First-principles data

Q: What does DFT-r2SCAN give for Cs$_{2}$Ta$_{3}$W$_{3}$Te$_{4}$S$_{8}$ [Pmm2]?
A: The net magnetization is 0.0 μ_B/atom.

Q: What does DFT-r2SCAN give for Mg$_{2}$Zr$_{3}$N$_{5}$ [P6$_{3}$/mmc]?
A: The net magnetization is 0.0 μ_B/atom.

Task: estimate the DFT-r2SCAN result for Ni$_{2}$Pt$_{4}$Si$_{3}$ [I4/mmm].
Answer: net magnetization 0.0 μ_B/atom

Task: estimate the DFT-r2SCAN result for SrV$_{2}$O$_{4}$ [Pmmn].
Answer: net magnetization 0.0 μ_B/atom

Task: estimate the DFT-r2SCAN result for Ga$_{2}$GeO$_{5}$ [P2/m].
Answer: net magnetization 0.0 μ_B/atom

Q: What does DFT-PBEsol give for Sc$_{8}$HfB$_{12}$N$_{2}$F [P-3m1]?
A: The net magnetization is 0.0 μ_B/atom.

Task: estimate the r²SCAN+rVV10 result for ZnTe [P42/mnm].
Answer: net magnetization 0.0 μ_B/atom

Task: estimate the DFT-r2SCAN result for Hf6Ge5 [Ibam].
Answer: net magnetization 0.0 μ_B/atom

Task: estimate the DFT-r2SCAN result for La$_{3}$Lu$_{2}$Al$_{3}$O$_{12}$ [Ia-3d].
Answer: net magnetization 0.0 μ_B/atom

Q: What does DFT-HSE06 give for LiBiO$_{3}$ [Pnna]?
A: The net magnetization is 0.0 μ_B/atom.

Q: What does DFT-r2SCAN give for CsTh$_{2}$Te$_{3}$ [P-3m1]?
A: The net magnetization is 0.0 μ_B/atom.

Q: What does HSE06+D3 give for Rb$_{2}$WSb$_{6}$O$_{18}$(IO$_{3}$)$_{2}$ [P-3m1]?
A: The net magnetization is 0.0 μ_B/atom.

Q: What does DFT-r2SCAN give for KSrZnSiC6 [P-6m2]?
A: The net magnetization is 0.0 μ_B/atom.

Task: estimate the DFT-r2SCAN result for Ni4Si3As [Pm].
Answer: net magnetization 0.0 μ_B/atom

Q: What does DFT-r2SCAN give for NaSnSbO$_{3}$ [P2$_{1}$3]?
A: The net magnetization is 0.0 μ_B/atom.

Q: What does DFT-r2SCAN give for SrSiAs2 [I-42d]?
A: The net magnetization is 0.0 μ_B/atom.